First-principles data

Rh (Fm-3m), cleavage through a sheet of Re on Rh sites in the (111) plane, 4.0 Re per nm² or 1 per 4 primitive cells of the plane, neutral cell, cut between atomic planes 2.19 Å apart / r²SCAN+rVV10 on r²SCAN geometries (remark: the same calculation in r2SCAN missed its lab check; r2SCAN probably overstates the clean faces' magnetism) / change in relaxed cleavage energy per rhenium atom (energy of segregation from the crystal to the cleaved surface, negative means embrittlement) 0.52 eV / relaxed (W_sep − W_sep,pure)/W_sep,pure 6.3 %
cubic Ir (Fm-3m, #225), cleavage through a sheet of Re on Ir sites in the (111) plane, Γ_Re = 3.91 nm⁻² (1 per 4 primitive 2D cells), cell charge q = 0, cleaved between atomic planes spaced by 2.22 Å / DFT (r2SCAN) (remark: this method missed its lab check) / change in relaxed cleavage energy per rhenium atom (energy of segregation from the crystal to the cleaved surface, negative means embrittlement) 0.39 eV / relaxed (W_sep − W_sep,pure)/W_sep,pure 4.9 %